Calculated properties

GaN containing 10^15 Mg atoms/cm³, grown at 750 °C and anion richness 1 (0 = anion-poor, 1 = anion-rich)
functional: VASP (PBEsol with hybrid band edges)
acceptor level above the valence band maximum: 0.529 eV